{"compound": "gaseous ReBr4⁺", "system": "triplet, cation of: rhenium tetrabromide", "method": "ωB97M-V//ωB97X-D3(BJ)", "remark": "the singlet is spin-contaminated, so the true gap is probably about twice this", "ΔE_elec(singlet − triplet) [eV]": 0.26}
{"compound": "gaseous Nb(NtBu)F", "system": "name: (tert-butylimido)fluoroniobium", "method": "ωB97M-V//ωB97X-D3(BJ)", "remark": "the singlet is spin-contaminated, so the true gap is probably about twice this", "ΔE_elec(singlet − triplet) [eV]": 0.18}
{"compound": "gaseous IrCp(OH2)", "system": "name: aqua(cyclopentadienyl)iridium", "method": "PBE0-D3(BJ)//ωB97X-D3(BJ)", "remark": "a ground state's spin is unsure", "ΔE_elec(singlet − triplet) [eV]": 0.21}
{"compound": "gaseous V(OMe)3", "system": "name: trimethoxovanadium", "method": "ωB97M-V//ωB97X-D3(BJ)", "remark": "the singlet is spin-contaminated, so the true gap may differ much", "ΔE_elec(singlet − triplet) [eV]": 0.24}
{"compound": "gaseous GaO2⁺", "system": "triplet, cation of: gallium dioxide", "method": "r²SCAN-D4//ωB97X-D3(BJ)", "remark": "the singlet is spin-contaminated, so the true gap is probably about twice this; a ground state's spin is unsure", "ΔE_elec(singlet − triplet) [eV]": 0.04}
{"compound": "gaseous Rh(O)H", "system": "name: hydridooxorhodium", "method": "PBE0-D3(BJ)//ωB97X-D3(BJ)", "remark": "the singlet is spin-contaminated, so the true gap is probably about twice this", "ΔE_elec(singlet − triplet) [eV]": 0.27}
{"compound": "gaseous OsH3⁻", "system": "triplet, anion of: osmium trihydride", "method": "PBE0-D3(BJ)//ωB97X-D3(BJ)", "remark": "a ground state's spin is unsure", "ΔE_elec(singlet − triplet) [eV]": 0.02, "relative electronic energy of the quintet state (triplet = 0) [eV]": 0.33}
{"compound": "gaseous OsH⁻", "system": "triplet, anion of: osmium monohydride", "method": "ωB97M-V//ωB97X-D3(BJ)", "remark": "the singlet is spin-contaminated, so the true gap is probably about twice this; a ground state's spin is unsure", "ΔE_elec(singlet − triplet) [eV]": 0.44}
{"compound": "gaseous TiCl2(OH)⁻", "system": "triplet, anion of: dichloro(hydroxo)titanium", "method": "PBE0-D3(BJ)//ωB97X-D3(BJ)", "remark": "the singlet is spin-contaminated, so the true gap may differ much; a structure keeps a stray imaginary mode", "ΔE_elec(singlet − triplet) [eV]": 0.25}
{"compound": "gaseous CrBr3⁺", "system": "triplet, cation of: chromium tribromide", "method": "ωB97M-V//ωB97X-D3(BJ)", "remark": "the singlet is spin-contaminated, so the true gap is probably about twice this; a ground state's spin is unsure; spin-contaminated", "ΔE_elec(singlet − triplet) [eV]": 0.50}
{"compound": "gaseous PtF3⁺", "system": "triplet, cation of: platinum trifluoride", "method": "PBE0-D3(BJ)//ωB97X-D3(BJ)", "remark": "a ground state's spin is unsure", "ΔE_elec(singlet − triplet) [eV]": 0.09}
{"compound": "gaseous WCl5(OMe2)⁻", "system": "triplet, anion of: pentachloro(dimethyl ether)tungsten", "method": "B2GP-PLYP-D3(BJ)//ωB97X-D3(BJ)", "remark": "the singlet is spin-contaminated, so the true gap is probably about twice this", "ΔE_elec(singlet − triplet) [eV]": 0.34}
{"compound": "gaseous MoOF2", "system": "name: difluorooxomolybdenum", "method": "ωB97M-V//ωB97X-D3(BJ)", "remark": "the singlet is spin-contaminated, so the true gap is probably about twice this", "ΔE_elec(singlet − triplet) [eV]": 0.26}
{"compound": "gaseous TaI3", "system": "name: tantalum triiodide", "method": "r²SCAN-D4//ωB97X-D3(BJ)", "remark": "the singlet is spin-contaminated, so the true gap may differ much; a ground state's spin is unsure", "ΔE_elec(singlet − triplet) [eV]": 0.12}
{"compound": "gaseous Nb(NtBu)(OH)", "system": "name: (tert-butylimido)(hydroxo)niobium", "method": "r²SCAN-D4//ωB97X-D3(BJ)", "remark": "the singlet is spin-contaminated, so the true gap may differ much; a ground state's spin is unsure", "ΔE_elec(singlet − triplet) [eV]": 0.13}
{"compound": "gaseous Ti(SH)3⁻", "system": "triplet, anion of: tris(sulfanyl)titanium", "method": "B2GP-PLYP-D3(BJ)//ωB97X-D3(BJ)", "remark": "the singlet is spin-contaminated, so the true gap is probably about twice this", "ΔE_elec(singlet − triplet) [eV]": 0.31}